Simulation summary

Crystal	Space group	Method	Bulk modulus [GPa]
MoW2TaS8	P3m1	GFN1-xTB (tight binding)	60
Al3In5P4As4	Cm	PBEsol	67
K2ZrWSe6	P4/mmm	PET-MAD-S 1.6 (machine-learned potential)	61
CdLa2S4	Fd-3m	optB88-vdW	55